Simulation summary

HSE06 on r2SCAN geometries gives an In atom (bonded to 5 O; 2.85 Å from the defect) at an O vacancy holding one H (charge +1; as H on metal; the missing O was bonded to 2 Ga and 1 Zn; nearest metals Ga at 1.8 Å, Zn at 2.0 Å, Ga at 2.8 Å, In at 2.9 Å and In at 3.4 Å) in amorphous InGaZnO4 (remark: such values missed their lab check, which had only other elements; a learned potential made the glass; includes a lasting rearrangement of the glass) a quadrupole coupling C_Q of ¹¹⁵In of -245 MHz.